First-principles data

Calculations on orthorhombic dicalcium stannide with DFT (r2SCAN) yield a density of 3.45 g/cm^3, an E_hull (compound itself excluded from the hull) of -64 meV atom⁻¹ and an E_coh per atom of 3.24 eV atom⁻¹. Measurements on it find a density of 3.47 g/cm³ (single crystal, 273 K). Calculations on rhombohedral lead uranate (PbUO4) (R-3m, No. 166) with DFT (r2SCAN) yield a density of 10.01 g/cm^3, an E_hull (compound itself excluded from the hull) of 17 meV atom⁻¹ and an E_coh per atom of 5.93 eV atom⁻¹. With r2SCAN+U, we obtain for Li2AgFeF6 (R3) a density of 4.22 g/cm^3 and an E_hull (compound itself excluded from the hull) of 32 meV atom⁻¹. Calculations on TlSbSe2 (R-3m) with DFT (r2SCAN) yield a density of 6.97 g/cm^3, an E_hull (compound itself excluded from the hull) of 15 meV atom⁻¹ and an E_coh per atom of 2.81 eV atom⁻¹. Calculations on monoclinic thallium antimony sulfide (TlSbS2) (C2/c, No. 15) with DFT (PBE) yield a density of 5.25 g/cm^3, an E_hull (compound itself excluded from the hull) of 8 meV atom⁻¹ and an E_coh per atom of 3.04 eV atom⁻¹. In the lab, TlSbS2 (weissbergite, P-1) shows a density of 5.79 g/cm³. With r2SCAN+rVV10, we obtain for monoclinic Ag2IF·H2O (P21, No. 4) a density of 5.76 g/cm^3, an E_hull (compound itself excluded from the hull) of -9 meV atom⁻¹ and an E_coh per atom of 3.21 eV atom⁻¹. With r2SCAN+U, we obtain for orthorhombic CoKRb2F6 (Immm, No. 71) a density of 3.71 g/cm^3. With DFT (r2SCAN), we obtain for monoclinic Os2PbO4N2 (C2/m, No. 12) a density of 9.13 g/cm^3, an E_coh per atom of 5.01 eV atom⁻¹ and an electronic density of states at the Fermi level N(EF) of 0.19 per eV per atom. Calculations on orthorhombic silver(II,III) oxide (Ag3O4) (Cmmm, No. 65) with DFT (r2SCAN) yield a density of 6.94 g/cm^3, an E_hull (compound itself excluded from the hull) of 258 meV atom⁻¹, an E_coh per atom of 2.73 eV atom⁻¹ and an electronic density of states at the Fermi level N(EF) of 0.48 per eV per atom. With DFT (r2SCAN), we obtain for rhombohedral titanium disulfide (TiS2) (R3m, No. 160) (NM calculation) a density of 3.05 g/cm^3 and an E_coh per atom of 4.85 eV atom⁻¹. As measured, TiS2 (C6, P-3m1) has a density of 3.27 g/cm³. As measured, TiS2 (CdI2 type, P-3m1) has a cohesive energy of 326.2 kcal/mol. Calculations on HfIrH3 (Cmcm) with DFT (r2SCAN) yield a density of 14.19 g/cm^3, an E_hull (compound itself excluded from the hull) of -3 meV atom⁻¹, an E_coh per atom of 4.54 eV atom⁻¹ and an electronic density of states at the Fermi level N(EF) of 0.38 per eV per atom. With DFT (PBEsol), we obtain for cubic AlSc3B (Pm-3m, No. 221) a density of 2.94 g/cm^3 and an electronic density of states at the Fermi level N(EF) of 1.23 per eV per atom. Calculations on wolframite-type magnesium molybdate with r2SCAN+rVV10 yield a density of 4.73 g/cm^3, an E_hull (compound itself excluded from the hull) of -76 meV atom⁻¹ and an E_coh per atom of 5.73 eV atom⁻¹. With r2SCAN+rVV10, we obtain for K2Hf3Se6 (C2/m) a density of 6.22 g/cm^3, an E_coh per atom of 5.02 eV atom⁻¹ and an electronic density of states at the Fermi level N(EF) of 0.34 per eV per atom. With DFT (r2SCAN), we obtain for orthorhombic CdNaSb (Pnma, No. 62) a density of 5.29 g/cm^3 and an E_coh per atom of 2.01 eV atom⁻¹. Calculations on monoclinic sodium tetrachloroberyllate (Na2BeCl4) (Pc, No. 7) with DFT (r2SCAN) yield a density of 2.01 g/cm^3 and an E_hull (compound itself excluded from the hull) of 49 meV atom⁻¹. Calculations on orthorhombic Be2MgCl6 (C222, No. 21) with r2SCAN+rVV10 yield a density of 2.14 g/cm^3 and an E_coh per atom of 3.76 eV atom⁻¹. Calculations on trigonal Ca3Li2Na7O4 (P-3m1, No. 164) with DFT (r2SCAN) yield a density of 1.74 g/cm^3, an E_coh per atom of 3.24 eV atom⁻¹ and an electronic density of states at the Fermi level N(EF) of 0.188 per eV per atom. Calculations on trigonal Cs2GeV2O8 (P-3, No. 147) with r2SCAN+rVV10 yield a density of 4.06 g/cm^3, an E_hull (compound itself excluded from the hull) of 64 meV atom⁻¹ and an E_coh per atom of 5.31 eV atom⁻¹. Calculations on rhombohedral TiGaO3I (R-3, No. 148) with DFT (r2SCAN) yield a density of 3.77 g/cm^3. Calculations on AlPS4 (P222) with r2SCAN+rVV10 yield a density of 2.04 g/cm^3, an E_hull (compound itself excluded from the hull) of 23 meV atom⁻¹ and an E_coh per atom of 3.93 eV atom⁻¹. With DFT (r2SCAN), we obtain for Lu2NbRuOs2 (P4/mmm) a density of 14.67 g/cm^3, an E_hull (compound itself excluded from the hull) of 12 meV atom⁻¹, an E_coh per atom of 6.70 eV atom⁻¹ and an electronic density of states at the Fermi level N(EF) of 0.23 per eV per atom. With DFT (r2SCAN), we obtain for orthorhombic GaInPd3Li3Ge4 (Pbam, No. 55) a density of 6.94 g/cm^3, an E_hull (compound itself excluded from the hull) of 53 meV atom⁻¹, an E_coh per atom of 3.56 eV atom⁻¹ and an electronic density of states at the Fermi level N(EF) of 0.27 per eV per atom. With r2SCAN+rVV10, we obtain for orthorhombic AlRbCl4 (Fddd, No. 70) a density of 2.21 g/cm^3, an E_hull (compound itself excluded from the hull) of 29 meV atom⁻¹ and an E_coh per atom of 3.71 eV atom⁻¹.